DFT results

Calculations on thermal ALD of Ru on Ru(10-15) from Ru(EtCp)2, then O3, then H2 (doses: 10 Pa for 2 s then 100 Pa for 10 s then 100 Pa for 10 s, with 5 s purges) with a mean-field microkinetic model on RPBE//rev-vdW-DF2 (worse than guessing on published processes) (remark: this model missed its lab check; every site acts as a step edge in the model; the precursor already loosens a ligand as it lands; the model has no sink for the precursor's carbon, so any that stays limits growth; no growth of Ru; that may be false, as this functional puts deposition too far uphill; not yet steady) yield a net Ru GPC at 100 °C of 0.0068 atoms/nm².